## V_P close to the coherent In0.5Ga0.5P/GaAs(001) heterointerface, In0.5Ga0.5P strained to GaAs, 0.7 Å into the In0.5Ga0.5P from interface 1, at a site bonded to 3 Ga + 1 In
HSE06 hybrid DFT results
remark: one site in one model; this method missed its lab check
115In isotropic hyperfine interaction at the main spin-bearing atom, charge state +2: 1398.1 MHz